DFT results

Task: estimate the r2SCAN+rVV10 result for SnGeSe2 (P21/c) (temperature: 300).
Answer: lattice thermal conductivity along c at 300 K by the Boltzmann equation in r2SCAN 1.93 W/(m K)

Task: estimate the PBEsol result for TiW₆Re₃ (No. 123).
Answer: density 18.57 g/cm³, energy above competing phases 38 meV/atom and states at Fermi level 0.50 per eV per atom

Q: What does r2SCAN give for α-quartz GeO₂?
A: The density is 4.26 g/cm³ and the cohesive energy is 4.95 eV/atom.
As measured, GeO2 (P3121) has a density of 4.25 g/cm³ (hexagonal, 298 K) and a cohesive energy of 4.9094 eV per atom (hexagonal, 0 K).

Q: What does r2SCAN+rVV10 give for KNbTe2 (P21/m)?
A: The shear modulus is 24 GPa and the Young's modulus is 60 GPa.

Q: What does r2SCAN+U give for FeGaRh₂O₆ (No. 7)?
A: The bulk modulus is 235 GPa.

Task: estimate the r2SCAN result for ordered Ga₀.₅Al₀.₅N (No. 156).
Answer: bulk modulus 204 GPa

Q: What does Boltzmann equation in r2SCAN give for ZnGa₂GeP₄ (No. 121) (temperature: 300)?
A: The mean lattice thermal conductivity in r2SCAN at 300 K is 56.2 W/(m K), the lattice thermal conductivity in its worst direction at 300 K by the Boltzmann equation in r2SCAN is 55.73 W/(m K), the ratio of the best direction's lattice thermal conductivity to the worst's at 300 K by the Boltzmann equation in r2SCAN is 1.02, the mean width of the phonons, as a share of their frequency, at 300 K by the Boltzmann equation in r2SCAN is 0.63 % and the share of the lattice thermal conductivity that is tunnelling between modes at 300 K by the Boltzmann equation in r2SCAN is 0.32 %.

Task: estimate the vdW-DF3-opt2 result for Y₂NbC₂ (No. 164).
Answer: net moment 0.0 μB/atom

Q: What does r2SCAN give for half-Heusler ScPdBi (No. 216)?
A: The shear modulus is 41 GPa and the Young's modulus is 108 GPa.

Q: What does Boltzmann equation in the hybrid HSE06 give for CuAu-I Ga₀.₅Al₀.₅As (temperature: 300)?
A: The mean lattice thermal conductivity at 300 K by the Boltzmann equation in HSE06 is 43.51 W/(m K), the lattice thermal conductivity in its worst direction at 300 K by the Boltzmann equation in HSE06 is 39.26 W/(m K), the ratio of the best direction's lattice thermal conductivity to the worst's at 300 K by the Boltzmann equation in HSE06 is 1.16, the mean width of the phonons, as a share of their frequency, at 300 K by the Boltzmann equation in HSE06 is 0.33 % and the share of the lattice thermal conductivity that is tunnelling between modes at 300 K by the Boltzmann equation in HSE06 is 0.07 %.
As measured, Ga0.5Al0.5As (alloy, F-43m) has a thermal conductivity of 11 W/(m K) (alloy).

Q: What does r2SCAN+rVV10 give for MgBe₃Te₄ (No. 6)?
A: The energy of formation is -0.6 eV/atom.

Q: What does HSE06, on the structure from r2SCAN+U, of the electrons alone, at long wavelengths give for Nb₆V₃O₁₁ (No. 164)?
A: The refractive index in HSE06 is 2.885 and the birefringence in HSE06 is 0.009.

Q: What does r2SCAN give for Ta₄Rh₂C (No. 227)?
A: The energy of formation is -0.6 eV/atom.

Q: What does r2SCAN give for ZnAlB₆ (No. 64)?
A: The density is 3.46 g/cm³, the energy above competing phases is 211 meV/atom, the cohesive energy is 5.11 eV/atom and the states at Fermi level is 0.09 per eV per atom.

Task: estimate the PBEsol result for V₃C₂H (No. 166).
Answer: shear modulus 168 GPa and Young's modulus 417 GPa

Task: estimate the r2SCAN result for C15 LaRh₂ (No. 227).
Answer: shear modulus 46 GPa and Young's modulus 124 GPa

Q: What does HSE06 give for Zn2Ga2Te3 (I41/amd)?
A: The computed band gap is 0.5 eV.

Task: estimate the r2SCAN+U result for Ti₂O₃ (No. 62).
Answer: largest atomic moment 0.74 μB, magnetisation 0.44 T and lead of parallel spins over the best other order 2.3 meV per magnetic atom

Task: estimate the r2SCAN result for HfSnO₄ (No. 15).
Answer: volume 11 Å³/atom

Task: estimate the r2SCAN result for CuZnSe₂ (No. 156).
Answer: width of the clear window above the lowest plasmon 0.59 eV, width of the hyperbolic range of photon energy 0.00 eV, chroma C* 19, lightness L* 32, redness a* -5 and yellowness b* -18

Q: What does r2SCAN+rVV10 give for Si₃O₆Se (No. 8)?
A: The computed band gap is 1.2 eV.

Q: What does r2SCAN give for ScRu₄Si₃ (No. 166)?
A: The bulk modulus is 247 GPa.

Task: estimate the HSE06 result for MgPtO₂ (No. 12).
Answer: computed least direct gap 3.05 eV and density 9.52 g/cm³

Task: estimate the Boltzmann equation in r2SCAN result for ZnAl₂GeSb₄ (No. 121) (temperature: 300).
Answer: mean lattice thermal conductivity at 300 K by the Boltzmann equation in r2SCAN 27.08 W/(m K), lattice thermal conductivity in its worst direction at 300 K by the Boltzmann equation in r2SCAN 26.69 W/(m K), ratio of the best direction's lattice thermal conductivity to the worst's at 300 K by the Boltzmann equation in r2SCAN 1.02, mean width of the phonons, as a share of their frequency, at 300 K by the Boltzmann equation in r2SCAN 0.51 % and share of the lattice thermal conductivity that is tunnelling between modes at 300 K by the Boltzmann equation in r2SCAN 0.26 %

Q: What does r2SCAN+rVV10 give for Mg₂Ni₃Ge (No. 194)?
A: The energy of formation is -0.3 eV/atom.

Q: What does Boltzmann equation in PET-MAD, on a structure that the potential relaxed and DFT didn't give for LaIr4Sn2GeSb9 (P1) (temperature: 300)?
A: The mean lattice thermal conductivity at 300 K by the Boltzmann equation in a learned potential is 1.95 W/(m K), the lattice thermal conductivity in its best direction at 300 K by the Boltzmann equation in a learned potential is 2.08 W/(m K), the lattice thermal conductivity in its worst direction at 300 K by the Boltzmann equation in a learned potential is 1.73 W/(m K), the ratio of the best direction's lattice thermal conductivity to the worst's at 300 K by the Boltzmann equation in a learned potential is 1.20, the mean lattice thermal conductivity with one isotope of each element at 300 K by the Boltzmann equation in a learned potential is 1.96 W/(m K) and the mean width of the phonons, as a share of their frequency, at 300 K by the Boltzmann equation in a learned potential is 1.12 %.

Task: estimate the rev-vdW-DF2 result for SbAs₇Cl₂₀ (No. 1).
Answer: density 2.62 g/cm³ and energy above competing phases 82 meV/atom

Q: What does r2SCAN give for Ni₈Pt (No. 139)?
A: The largest atomic moment is 0.87 μB, the magnetisation is 0.76 T, the size of the spin polarisation at Fermi level is 76 % and the lead of parallel spins over the best other order is 65 meV per magnetic atom.

Task: estimate the HSE06 result for SmMnSbO (P4/nmm) (remark: 4f levels left out).
Answer: computed least direct gap 1.45 eV

Task: estimate the evGW0 from r2SCAN result for InGaSe₃ (No. 160).
Answer: least direct gap by evGW0 1.61 eV

Task: estimate the r2SCAN result for the (110) surface of Ca2C3 (I-43d).
Answer: surface energy 0.8 J/m2

Task: estimate the r2SCAN+rVV10 result for a (100) slab of Se₂O₅ (No. 14).
Answer: surface energy 0.1 J/m2